Computed values

PET-OMat-S (machine-learned potential) run on Ti2FeIr2CuGa2 (I222) finished: shear modulus (Hill average) = 61.75 GPa, Young's modulus (Hill average) = 166.6 GPa, highest zone-centre vibration of the computed cell = 309.7 cm⁻¹, energy relative to the P-4m2 order with 100% unlike pairs = 6.188 meV/atom, Poisson's ratio (Hill average) = 0.349, longitudinal speed of sound in a polycrystal = 4.915 km/s
PET-OMat-S (machine-learned potential) run on ordered Mg0.5Zn1.5CoSi (P3m1) finished: shear modulus (Hill average) = 71.91 GPa, Young's modulus (Hill average) = 177.8 GPa, elastic constant C11 = 247.5 GPa, elastic constant C12 = 101.5 GPa, elastic constant C13 = 49.92 GPa, elastic constant C33 = 156.4 GPa
r2SCAN meta-GGA run on Ba3SnO5 (P-43m) (remark: doubtful: the cell is unstable against strain in DFT) finished: shear modulus (Hill average) = 12.48 GPa, Young's modulus (Hill average) = 35.38 GPa, elastic constant C11 = 84.99 GPa, elastic constant C12 = 64.23 GPa, elastic constant C44 = 14.12 GPa, Poisson's ratio (Hill average) = 0.417
rev-vdW-DF2 run on PtSe2O8 (C2/m) finished: shear modulus (Hill average) = 7.03 GPa, Young's modulus (Hill average) = 19.02 GPa, Poisson's ratio (Hill average) = 0.352